* gas-phase reaction HfCl3(NH2) → HfCl2(NH2) + Cl: a collision-limit estimate on ωB97M-V//PBE0-D3(BJ) (remark: not checked against measurements) upper bound on log10(k∞/s⁻¹) at 200 °C -39.8, upper bound on log10(k∞/s⁻¹) at 300 °C -30.0, upper bound on log10(k∞/s⁻¹) at 400 °C -23.1
* gas-phase reaction IrCl(cod) → IrCl + cod, cod: 1,5-cyclooctadiene: a collision-limit estimate on CCSD(T)//PBE0-D3(BJ) (remark: not checked against measurements; spin-orbit coupling is treated only roughly) upper bound on log10(k∞/s⁻¹) at 200 °C -29.5, upper bound on log10(k∞/s⁻¹) at 300 °C -21.0, upper bound on log10(k∞/s⁻¹) at 400 °C -15.0